(101)-oriented alpha-cristobalite SiO₂ with a silanol number of 4.9 OH/nm2 (all single silanols), reaction O-Zr(NEtMe)2(OH)* + H2O → O-Zr(NEtMe)(OH)2* + HNEtMe (co-reactant's ligand exchange; following O-H* + Zr(NEtMe)4 → O-Zr(NEtMe)3* + HNEtMe and then O-Zr(NEtMe)3* + H2O → O-Zr(NEtMe)2(OH)* + HNEtMe; the grafted Zr is bonded to one O and one OH of the surface), simulation cell of area 1.63 nm²
functional: HSE06-D3(BJ)//r2SCAN+rVV10 with a ωB97M-V cluster correction
remark: not checked against measurements
ΔE_ads of the pre-reaction complex (negative when bound): -0.81 eV
reaction energy with reactants and products at infinite separation: -0.76 eV
reaction energy from isolated reactants to adsorbed products (before desorption): -1.63 eV
desorption energy of the gas-phase product: 0.87 eV